Calculated properties

## C at the asymmetric 22° grain boundary (10 -9 -1 7)/(5 -11 6 7) in hcp Ru, lowest arrangement found, 3.37 solute atoms per nm²
PBEsol results
remark: not checked against measurements
mean E_seg per solute from the lowest-energy site in bulk Ru, negative if bound: -1.67 eV